First-principles data

Within HSE06, Ba8PdPtP2 (C2/m) (remark: doubtful: the cell may not be fully relaxed) is found to have a ΔE_mix vs. P2/m Ba4PtP and P2/m Ba4PdP of -0.497 meV per atom.